First-principles data

compound, method, remark, thermochemical threshold at 0 K [eV]
gas-phase dissociative electron attachment e⁻ + Nb(NtBu)H3 → NbH3 + NtBu⁻, r²SCAN-D4//ωB97X-D3(BJ), not checked against measurements; a structure keeps a stray imaginary mode, 5.56
gas-phase dissociative attachment (e + HfCl3(NiPr2) → NiPr2⁻ + HfCl3), ωB97M-V//ωB97X-D3(BJ), not checked against measurements, 3.60
gas-phase dipolar dissociation e⁻ + Se(CF3)Cl → SeCl⁻ + CF3⁺ + e⁻, B2GP-PLYP-D3(BJ)//ωB97X-D3(BJ), not checked against measurements, 9.11
gas-phase ion-pair formation e⁻ + InCl(OiPr) → In(OiPr)⁺ + Cl⁻ + e⁻, B2GP-PLYP-D3(BJ)//ωB97X-D3(BJ), not checked against measurements, 6.72
gas-phase DEA reaction SiOCl + e⁻ → SiO + Cl⁻, ωB97M-V//ωB97X-D3(BJ), not checked against measurements, -1.82
the gas-phase dissociative ionization e⁻ + Al2Cl6 → AlCl3⁺ + AlCl3 + 2 e⁻, r²SCAN-D4//ωB97X-D3(BJ), not checked against measurements, 12.48
the gas-phase ion-pair formation e⁻ + MgH(iPr) → Mg(iPr)⁺ + H⁻ + e⁻, r²SCAN-D4//ωB97X-D3(BJ), not checked against measurements, 8.45
dipolar dissociation (DD) channel e⁻ + ZnCl2(CO) → Cl⁻ + [ZnCl(CO)]⁺ + e⁻ (gas phase), PBE0-D3(BJ)//ωB97X-D3(BJ), not checked against measurements, 8.04